Computed values

With hybrid DFT (HSE06), we obtain for intermetallic Sc3Zn4Sn2 [P-62m] a density of states within about 0.4 eV of the Fermi level of 0.335 states/eV per atom, a shear modulus (Hill average) of 54.66 GPa, a Young's modulus (Hill average) of 134.0 GPa, an elastic constant C11 of 141.2 GPa, an elastic constant C12 of 46.19 GPa and an elastic constant C13 of 54.99 GPa.
With hybrid DFT (HSE06), we obtain for neutral V_{Hf} in hafnium tantalum silicide HfTa2Si2 [P4/mbm] (30-atom cell) a density of states within about 0.4 eV of the Fermi level of 0.268 states/eV per atom.
Calculations on Sb_{Ta} in tantalum oxide TaO [Pm-3m] (1 in 12) with DFT (r2SCAN) (remark: doubtful: the average over energy may be far from the value at the Fermi level itself, and can even change the other way) yield a density of states within about 0.4 eV of the Fermi level of 0.257 states/eV per atom.
Calculations on intermetallic Ba2IrCu [R3m] with DFT (PBEsol) yield a density of states within about 0.4 eV of the Fermi level of 0.669 states/eV per atom.
With optB88-vdW, we obtain for Ta_{Hf} in intermetallic Mg2HfZrRh4 [P4/mmm] (1 in 4) a density of states within about 0.4 eV of the Fermi level of 0.398 states/eV per atom.
Calculations on the strontium chromium oxide Sr2CrO3 [Immm] with TM yield a density of states within about 0.4 eV of the Fermi level of 0.346 states/eV per atom, a spin polarisation near the Fermi level of 61.59 % and a largest spin moment on one atom of 2.832 μB.
With r2SCAN+rVV10, we obtain for As_{Te} in 1T-SiTe2 (1 in 36) (remark: doubtful) a density of states within about 0.4 eV of the Fermi level of 0.357 states/eV per atom.
With hybrid DFT (HSE06), we obtain for Ca3Ag2Al9 [C2/m] a density of states within about 0.4 eV of the Fermi level of 0.201 states/eV per atom.
Calculations on a neutral Pd vacancy in Ba3PdSn3 [P-1] (28-atom cell) with optB88-vdW yield a density of states within about 0.4 eV of the Fermi level of 0.600 states/eV per atom.
Calculations on Rh substituting for Ir in LaIr2B2N [I4/mmm] (1 in 10) with BEEF-vdW yield a density of states within about 0.4 eV of the Fermi level of 0.191 states/eV per atom.
Calculations on Br_{N} in δ1-MoN (3.7% Br) with DFT (PBEsol) yield a density of states within about 0.4 eV of the Fermi level of 0.572 states/eV per atom.
Calculations on P_{C} (next to 5 Al) in aluminum zirconium carbide Al4Zr2C5 [R-3m] (20% P) with DFT-LDA yield a density of states within about 0.4 eV of the Fermi level of 0.138 states/eV per atom.
Calculations on Ru substituting for Ir in SrIr2Ge2 [I4/mmm] (1 in 10) with DFT (PBEsol) yield a density of states within about 0.4 eV of the Fermi level of 0.305 states/eV per atom.
With hybrid DFT (HSE06), we obtain for intermetallic Ti2Al [I4/mmm] a density of states within about 0.4 eV of the Fermi level of 0.462 states/eV per atom.
With r2SCAN+SOC, we obtain for Sn_{Hf} in hafnium boride HfB2 [P-3m1] (1 in 18) a density of states within about 0.4 eV of the Fermi level of 0.110 states/eV per atom.
Calculations on LaAg8Te6 [R-3] with DFT (PBEsol) yield a density of states within about 0.4 eV of the Fermi level of 0.366 states/eV per atom, a shear modulus (Hill average) of 12.24 GPa, a Young's modulus (Hill average) of 32.72 GPa, an elastic constant C11 of 56.39 GPa, an elastic constant C12 of 33.21 GPa and an elastic constant C13 of 17.93 GPa.
With GAM, we obtain for intermetallic Pd5Al6 [C2/m] a density of states within about 0.4 eV of the Fermi level of 0.330 states/eV per atom.
With DFT (r2SCAN), we obtain for HfZr2Pt2NiAl3 [Amm2] a density of states within about 0.4 eV of the Fermi level of 0.369 states/eV per atom.
Calculations on CaZn2Ga3 [P6/mmm] with DFT (PBEsol) yield a density of states within about 0.4 eV of the Fermi level of 0.340 states/eV per atom.
Calculations on Cu substituting for Ga in MnGa4 [R-3m] (1 in 24) with hybrid DFT (HSE06) yield a density of states within about 0.4 eV of the Fermi level of 0.230 states/eV per atom, a net spin moment of the cell of 0.000 μB and a largest spin moment on one atom of 2.629 μB.
With DFT (r2SCAN), we obtain for Sn substituting for As (6-fold site) in La2PtAs2 [P63/mmc] (1 in 12) a density of states within about 0.4 eV of the Fermi level of 0.290 states/eV per atom.
Calculations on Se_{S} (site 5 of 6) in zirconium niobium tin sulfide ZrNbSnS6 [P3m1] (1 in 24) with rev-vdW-DF2 yield a density of states within about 0.4 eV of the Fermi level of 0.274 states/eV per atom.
With r2SCAN+rVV10, we obtain for Ga substituting for Hf in Hf2S [P63/mmc] (1 in 16) a density of states within about 0.4 eV of the Fermi level of 0.365 states/eV per atom.
With HISS, we obtain for Rh substituting for Co (8-fold site) in Co3Cu2Al8 [Cmmm] (1 in 6) a density of states within about 0.4 eV of the Fermi level of 0.219 states/eV per atom.
Calculations on neutral V_{Sn} in intermetallic Ba2SnBi2 [P4/mbm] (30-atom cell) with BEEF-vdW yield a density of states within about 0.4 eV of the Fermi level of 0.458 states/eV per atom.
With HISS, we obtain for Ti3WGeSi7 [P2] a density of states within about 0.4 eV of the Fermi level of 0.217 states/eV per atom.
Calculations on Ag substituting for Pt in Sr2CaPt6PdB2 [C2/m] (1 in 18) with DFT (r2SCAN) yield a density of states within about 0.4 eV of the Fermi level of 0.241 states/eV per atom.
With DFT (PBEsol), we obtain for Pb_{Ti} (next to 3 C and 1 N) in Ti8C3N2 [C2/m] (1 in 16) a density of states within about 0.4 eV of the Fermi level of 0.522 states/eV per atom.
Calculations on intermetallic WCrCo2 [P4/mmm] with DFT (r2SCAN) yield a density of states within about 0.4 eV of the Fermi level of 0.781 states/eV per atom.
Calculations on F_{C} in molybdenum gallium carbide Mo2GaC [R3m] (1 in 7) with hybrid DFT (HSE06) yield a density of states within about 0.4 eV of the Fermi level of 0.395 states/eV per atom.
With GAM, we obtain for Ir substituting for Rh in MgZnRhO4 [Imma] (1 in 4) a density of states within about 0.4 eV of the Fermi level of 0.496 states/eV per atom, a spin polarisation near the Fermi level of -30.79 %, a net spin moment of the cell of 2.957 μB and a largest spin moment on one atom of 0.913 μB.
With hybrid DFT (HSE06), we obtain for Ba3Au4Al4 [I-42m] a density of states within about 0.4 eV of the Fermi level of 0.594 states/eV per atom.